Calculated properties

Compound & System & Method & Transition-state Ti–C bond length for the bond being broken [Å] & dTS(C-H), forming bond [Å] & Imaginary frequency of the transition state (magnitude, rigid slab) [cm^-1] & net charge on the adsorbate at the saddle point (Bader partitioning) [e] & ΔZPE‡ (forward) [eV] \\
\hline
reaction Ti(CH3)Cl3* + H* → TiCl3* + CH4* on Al-terminated γ-TiAl(110) precovered with 8.8 H per nm² & A = 1.37 nm² & rev-vdW-DF2 & 2.27 & 1.48 & 928 & -1.56 & -0.02 \\